Computed values

[r2SCAN] Ag4Si2TeSSe4 in Pmc2_1, #26, superlattice with a 2 + 2 repeat: calculated electronic band gap = 0.73 eV
[HSE06+D3(BJ)] Zr2MoWSe8 in Pm, #6, superlattice with a 1 + 1 repeat: calculated electronic band gap = 0.00 eV